{"formula": "GeS2", "sg": "Fdd2", "case": "(010) surface, 9.4 Å film", "xc": "optB88-vdW", "electron affinity [eV]": 4.90}
{"formula": "dibarium silicide (001) surface", "sg": "Pnma", "case": "10.0 Å film", "xc": "WC", "electron affinity [eV]": 1.89}
{"formula": "Ag2SiTe3", "sg": "Cc", "case": "(010) surface, 13.3 Å film", "xc": "DFT-PBEsol", "electron affinity [eV]": 4.74}
{"formula": "KMnSbI6 (11-20) surface", "sg": "P312", "case": "15.1 Å film", "xc": "DFT (r2SCAN)", "electron affinity [eV]": 3.80}
{"formula": "Ga2TeSe", "case": "2D slab", "xc": "hybrid DFT (HSE06)", "electron affinity [eV]": 3.69}
{"formula": "cesium ytterbium sulfide (CsYbS2)", "sg": "R-3m", "case": "(11-20) face, 7.9 Å film", "xc": "DFT (r2SCAN)", "remark": "4f levels left out", "electron affinity [eV]": 1.53}
{"formula": "calcium zinc oxide (Ca2ZnO3)", "sg": "Immm", "case": "(010) face, 14.0 Å film", "xc": "LDA+U", "electron affinity [eV]": 1.85}
{"formula": "MgCd4S2Te3", "sg": "R3m", "case": "(11-20) surface, 8.8 Å film", "xc": "DFT (r2SCAN)", "electron affinity [eV]": 3.88}
{"formula": "MgCd3STe3", "sg": "P3m1", "case": "(11-20) surface, 8.9 Å film", "xc": "mBEEF", "electron affinity [eV]": 3.66}
{"formula": "hafnium zirconium sulfide (HfZr3S8)", "sg": "R-3m", "case": "2D slab, 1 layer", "xc": "r2SCAN+D3(BJ)", "electron affinity [eV]": 5.25}
{"formula": "half-Heusler LiZnAs", "sg": "F-43m", "case": "(110) surface, 16.6 Å film", "xc": "PBEsol+U", "electron affinity [eV]": 3.23}
{"formula": "indium zirconium iodide (In2ZrI6)", "sg": "R-3", "case": "2D slab, 4 layers", "xc": "DFT (LDA)", "electron affinity [eV]": 4.31}
{"formula": "HgGaSbTe (11-20) surface", "sg": "R3m", "case": "11.1 Å film", "xc": "r2SCAN+D3(BJ)", "electron affinity [eV]": 4.05}
{"formula": "Cu2GeSe3", "sg": "Cmc21", "case": "(110) surface, 11.7 Å film", "xc": "LDA+U", "electron affinity [eV]": 4.70}
{"formula": "CdHgO2", "sg": "R-3m", "case": "(11-20) surface, 7.0 Å film", "xc": "SOGGA", "electron affinity [eV]": 4.45}
{"formula": "SiGe", "sg": "P4122", "case": "(001) surface, 4.2 Å film, hydrogen-capped", "xc": "hybrid DFT (HSE06)", "electron affinity [eV]": 2.67}